formula & symmetry & system & functional & remark & result \\
\hline
PdSiSe3 & C2/m & electrons & r2SCAN+SOC & The undoped crystal's own electrons and holes change the coefficient by 10 μV/K or more up to 10¹⁸ per cm³ at 900 K, and the second set's often at heavier doping and lower temperature too. Those values hang on the gap, and on giving electrons and holes the same relaxation time. r2SCAN usually makes a gap too narrow. HSE06 gives these bands a gap of 1.82 eV & S at carrier concentration 1e+18 cm⁻³ and T = 600 K -580 μV/K; S at carrier concentration 1e+19 cm⁻³ and T = 600 K -383 μV/K; S at carrier concentration 1e+20 cm⁻³ and T = 600 K -202 μV/K; S at carrier concentration 1e+21 cm⁻³ and T = 600 K -82 μV/K \\
Cd2GeP4 & Pnma & electrons & HSE06+SOC & - & S at carrier concentration 1e+18 cm⁻³ and T = 600 K -602 μV/K; S at carrier concentration 1e+19 cm⁻³ and T = 600 K -404 μV/K; S at carrier concentration 1e+20 cm⁻³ and T = 600 K -211 μV/K; S at carrier concentration 1e+21 cm⁻³ and T = 600 K -54 μV/K \\
NaCa2Si3O8(OH) & P-1 & holes & r2SCAN+SOC & The holes are so heavy that they may hop rather than move in bands, which the calculation assumes & S at carrier concentration 1e+18 cm⁻³ and T = 600 K 834 μV/K; S at carrier concentration 1e+19 cm⁻³ and T = 600 K 636 μV/K; S at carrier concentration 1e+20 cm⁻³ and T = 600 K 438 μV/K; S at carrier concentration 1e+21 cm⁻³ and T = 600 K 239 μV/K \\
YSc$_{2}$N$_{3}$ & P-3m1 & electrons & r2SCAN+SOC & The undoped crystal's own electrons and holes change the coefficient by 10 μV/K or more up to 10¹⁹ per cm³ at 600 K and up to 10¹⁹ at 900 K, and the second set's often at heavier doping and lower temperature too. Those values hang on the gap, and on giving electrons and holes the same relaxation time. r2SCAN usually makes a gap too narrow. HSE06 gives these bands a gap of 0.91 eV & S at carrier concentration 1e+18 cm⁻³ and T = 600 K -256 μV/K; S at carrier concentration 1e+19 cm⁻³ and T = 600 K -328 μV/K; S at carrier concentration 1e+20 cm⁻³ and T = 600 K -159 μV/K; S at carrier concentration 1e+21 cm⁻³ and T = 600 K -47 μV/K \\
In$_{2}$TeS$_{4}$ & I4/m & holes & HSE06+SOC & - & S at carrier concentration 1e+18 cm⁻³ and T = 600 K 797 μV/K; S at carrier concentration 1e+19 cm⁻³ and T = 600 K 599 μV/K; S at carrier concentration 1e+20 cm⁻³ and T = 600 K 400 μV/K; S at carrier concentration 1e+21 cm⁻³ and T = 600 K 201 μV/K \\
CdZnSeS & R3m & electrons & HSE06+SOC & - & S at carrier concentration 1e+18 cm⁻³ and T = 600 K -348 μV/K; S at carrier concentration 1e+19 cm⁻³ and T = 600 K -165 μV/K; S at carrier concentration 1e+20 cm⁻³ and T = 600 K -51 μV/K \\
ordered Mg$_{0.5}$Zn$_{0.5}$S & Cm & holes & r2SCAN+SOC & - & S at carrier concentration 1e+18 cm⁻³ and T = 600 K 732 μV/K; S at carrier concentration 1e+19 cm⁻³ and T = 600 K 534 μV/K; S at carrier concentration 1e+20 cm⁻³ and T = 600 K 338 μV/K; S at carrier concentration 1e+21 cm⁻³ and T = 600 K 155 μV/K \\
Ba3LaScS6 & R-3c & holes & r2SCAN+SOC & - & S at carrier concentration 1e+18 cm⁻³ and T = 600 K 751 μV/K; S at carrier concentration 1e+19 cm⁻³ and T = 600 K 553 μV/K; S at carrier concentration 1e+20 cm⁻³ and T = 600 K 356 μV/K; S at carrier concentration 1e+21 cm⁻³ and T = 600 K 169 μV/K \\
Mg$_{2}$ZnN$_{2}$ & I4/mmm & holes & HSE06+SOC & - & S at carrier concentration 1e+18 cm⁻³ and T = 600 K 760 μV/K; S at carrier concentration 1e+19 cm⁻³ and T = 600 K 562 μV/K; S at carrier concentration 1e+20 cm⁻³ and T = 600 K 364 μV/K; S at carrier concentration 1e+21 cm⁻³ and T = 600 K 174 μV/K \\
CdZn4Se5 & R3m & holes & HSE06+SOC & - & S at carrier concentration 1e+18 cm⁻³ and T = 600 K 521 μV/K; S at carrier concentration 1e+19 cm⁻³ and T = 600 K 325 μV/K; S at carrier concentration 1e+20 cm⁻³ and T = 600 K 150 μV/K; S at carrier concentration 1e+21 cm⁻³ and T = 600 K 62 μV/K \\
CaLa$_{2}$S$_{2}$F$_{4}$ & I4/mmm & holes & r2SCAN+SOC & - & S at carrier concentration 1e+18 cm⁻³ and T = 600 K 684 μV/K; S at carrier concentration 1e+19 cm⁻³ and T = 600 K 486 μV/K; S at carrier concentration 1e+20 cm⁻³ and T = 600 K 297 μV/K; S at carrier concentration 1e+21 cm⁻³ and T = 600 K 155 μV/K \\
ZnTaO3 & P-1 & electrons & r2SCAN+SOC & - & S at carrier concentration 1e+18 cm⁻³ and T = 600 K -605 μV/K; S at carrier concentration 1e+19 cm⁻³ and T = 600 K -408 μV/K; S at carrier concentration 1e+20 cm⁻³ and T = 600 K -223 μV/K; S at carrier concentration 1e+21 cm⁻³ and T = 600 K -87 μV/K \\